* initially bare Si(100), with buckled dimers (p(2×2)), after adsorbing 3.4 HBr per nm², 1.18 nm² cell: r²SCAN+rVV10 (remark: from a provisional projection) mean H-Si ICOHP (added H bonded to 1 Si) -6.12 eV, mean H-Si bond order ICOBI (added H bonded to 1 Si) 0.94